First-principles data

Within r2SCAN meta-GGA, CaScTaIr2 (I-4m2, #119) is found to have a ΔHf of -0.69 eV atom⁻¹.
SrAg2SbCl8 (P2/m, #10) was studied in r2SCAN+rVV10, where its ΔHf equals -1.30 eV atom⁻¹.
FrAlH4 (I41/amd) was studied in r2SCAN meta-GGA, where its ΔHf equals -0.27 eV atom⁻¹.
Within r2SCAN meta-GGA, Ti2Pd2In (P4/mbm, #127) is found to have a ΔHf of -0.54 eV atom⁻¹.
RbAc5Se8 (I-4) was studied in r2SCAN+rVV10, where its ΔHf equals -2.32 eV atom⁻¹.
LaScPd2Ga2 (P-3m1, #164) was studied in r2SCAN meta-GGA, where its ΔHf equals -0.90 eV atom⁻¹.
Within r2SCAN meta-GGA, Ba3Ti4Ta4O21 (C2/c, #15) is found to have a ΔHf of -3.33 eV atom⁻¹.
Within r2SCAN meta-GGA, Ti3WAl (C2/m, #12) is found to have a ΔHf of -0.19 eV atom⁻¹.
Within r2SCAN meta-GGA, ordered Sr0.5Ca0.5PdGa (P-3m1, #164) is found to have a ΔHf of -0.70 eV atom⁻¹.
FrPuF6 (R-3, #148) was studied in r2SCAN meta-GGA, where its ΔHf equals -3.40 eV atom⁻¹.
ScNb6Sn5 (R-3m, #166) was studied in r2SCAN meta-GGA, where its ΔHf equals -0.31 eV atom⁻¹.
Within r2SCAN meta-GGA, CsLuMo2O8 (P-3m1) is found to have a ΔHf of -2.62 eV atom⁻¹.
Hf2NiRu (P4/mmm) was studied in r2SCAN meta-GGA, where its ΔHf equals -0.60 eV atom⁻¹.
K2SnS3 (potassium trithiostannate) (P-1, #2) was studied in r2SCAN+rVV10, where its ΔHf equals -1.10 eV atom⁻¹.
Within r2SCAN meta-GGA, LaYRhPt (Amm2, #38) is found to have a ΔHf of -1.05 eV atom⁻¹.
Within r2SCAN+U, Na2CoAuO4 (Amm2, #38) is found to have a ΔHf of -1.17 eV atom⁻¹.
Within r2SCAN meta-GGA, Zr2Mn (C2/m, #12) is found to have a ΔHf of -0.01 eV atom⁻¹.
Within r2SCAN meta-GGA, Mn2Pt5Cu (I4/mmm, #139) is found to have a ΔHf of -0.50 eV atom⁻¹.
Within r2SCAN meta-GGA, La2CuSiN (P21/m) is found to have a ΔHf of -0.92 eV atom⁻¹.
Within r2SCAN meta-GGA, BaIr2GaSn (P4/nmm, #129) is found to have a ΔHf of -0.50 eV atom⁻¹.
Within r2SCAN meta-GGA, Ti2Ni3Al (P4/mmm, #123) is found to have a ΔHf of -0.46 eV atom⁻¹.
Within r2SCAN meta-GGA, WPt12Al3 (P4/mmm, #123) is found to have a ΔHf of -0.61 eV atom⁻¹.
Within r2SCAN meta-GGA, RhSn (P6/mmm, #191) is found to have a ΔHf of -0.47 eV atom⁻¹.
Ca2Pd2Ga (Immm, #71) was studied in r2SCAN meta-GGA, where its ΔHf equals -0.78 eV atom⁻¹.